Computed values

DFT-PBEsol run on CdHg2Te3 (Cmc21) finished: incompressibility = 41 GPa
SevenNet-l3i5 (machine-learned potential) run on Ti5MoZn4 (P4/mmm) finished: incompressibility = 117 GPa
DFT-PBEsol run on Zr6NbRh5 (Immm) finished: incompressibility = 174 GPa
DFT-r2SCAN run on Ag2HgSeI2 (Cmc21) finished: incompressibility = 23 GPa
DFT-PBEsol run on Ag5Cu (P-3m1) finished: incompressibility = 124 GPa
PET-OMat-S (machine-learned potential) run on Sc5NiAg4 (P4/mmm) finished: incompressibility = 84 GPa
MACE-MPA-0+D3(BJ) (machine-learned potential) run on In3GaTeSe3 (Pm) finished: incompressibility = 26 GPa
DFT-PBEsol run on Ba3CaO4 (Pm-3m) finished: incompressibility = 83 GPa
PET-OMat-S (machine-learned potential) run on Y2MnSe2S2 (Imma) finished: incompressibility = 58 GPa
DFT-PBEsol run on TaRh5Ga4 (P4/mmm) finished: incompressibility = 224 GPa
DFT-PBEsol run on Sc4RuAg3 (P4/mmm) finished: incompressibility = 103 GPa
PET-OMat-S (machine-learned potential) run on MgCoAs (Pnma) finished: incompressibility = 108 GPa
PET-OMAD-S (machine-learned potential) run on Al4P3N (Pm-3m) finished: incompressibility = 137 GPa
DFT-r2SCAN run on La3MnGaS7 (P63) (remark: not the ground state) finished: incompressibility = 58 GPa
SevenNet-l3i5 (machine-learned potential) run on HfZrNb4Mo2B8 (P2/m) finished: incompressibility = 223 GPa
DFT-PBEsol run on Fe2ZnAl (P4/mmm) finished: incompressibility = 156 GPa
DFT-r2SCAN run on HfZr3Ir4Sb4 (P-42m) finished: incompressibility = 151 GPa
DFT-PBEsol run on TaIr3Si2 (P4/mmm) finished: incompressibility = 290 GPa
DFT-r2SCAN run on Zr8OsRu (P-1) finished: incompressibility = 114 GPa
DFT-PBEsol run on CaZn2Al2 (I4/mmm) (remark: doubtful: it relaxed to a cell whose proportions differ from the given one's by over 8%) finished: incompressibility = 69 GPa
DFT-PBEsol run on Mg8LaSb6 (R-3) finished: incompressibility = 45 GPa
DFT-r2SCAN run on Nb4Mn6SiGe (P-3m1) finished: incompressibility = 153 GPa
MACE-MPA-0 (machine-learned potential) run on RbSr2BiO5 (Immm) finished: incompressibility = 76 GPa
DFT-r2SCAN run on FePt4Pd (P4/mmm) (remark: doubtful) finished: incompressibility = 235 GPa
MACE-MPA-0 (machine-learned potential) run on Cu4ZnAl (C2/m) finished: incompressibility = 124 GPa
DFT-PBEsol run on CaBiS2Br (C2/m) finished: incompressibility = 35 GPa
MACE-MPA-0 (machine-learned potential) run on Y3PtAu2In3 (P-62m) finished: incompressibility = 91 GPa
DFT-r2SCAN run on CsRb2Au3Sb2 (R-3m) finished: incompressibility = 19 GPa
DFT-PBEsol run on Zr2Ti2N3 (C2/m) finished: incompressibility = 220 GPa
PET-OMat-S (machine-learned potential) run on WCr2 (P63/mmc) finished: incompressibility = 240 GPa
PET-MAD-S 1.6 (machine-learned potential) run on Sc3Ti5N8 (R-3m) finished: incompressibility = 243 GPa
DFT-PBEsol run on CaY2Cu6 (P6/mmm) finished: incompressibility = 79 GPa